Simulation summary

PbAl2ZrO6 (space group I-42m, No. 121); HSE06@PBE; calculated bandgap energy 3.30 eV